First-principles data

gallium mononitride, F–Zn defect pair (F_i–Zn_Ga), energetically preferred configuration in each charge state by HSE06 (remark: a charge isn't stable at this strain; not checked against measurements) → Fermi level above EV at which the stable charge state changes between 0 and -1, with +2% biaxial strain in the (001) plane 1.442 eV